According to DFT (r2SCAN), SmBiV₂O₈ (#51) (nonmagnetic calculation) has a theoretical density of 5.75 g/cm³. At the r²SCAN+rVV10 level, Zn₂GeSiAs₄ (#5) shows a theoretical density of 5.07 g/cm³ and an E_coh per atom of 3.30 eV per atom.